DFT results

Nb3Ge2 [P4/mbm], neutral Nb on the Ge site, 30-atom cell by DFT (r2SCAN) -> avg. 1NN radial relaxation around the defect (+ outward, − inward) 0.059 Å, maximum host-atom displacement 0.118 Å
Ti3AsN [Cmcm], neutral As vacancy, 30-atom cell by DFT (r2SCAN) -> avg. 1NN radial relaxation around the defect (+ outward, − inward) -0.011 Å, maximum host-atom displacement 0.112 Å